Computed values

anilite (Cu7S4), element: Cu, temperature: 600, vacancies: 0 / PET-MAD corrected by r2SCAN+rVV10, by classical dynamics / log Cu tracer diffusivity (or upper bound) in the defect-free crystal at 600 K: -5.31 log₁₀ of cm²/s / activation energy of copper self-diffusion in the defect-free crystal from molecular dynamics with a DFT-corrected interatomic potential: 0.23 eV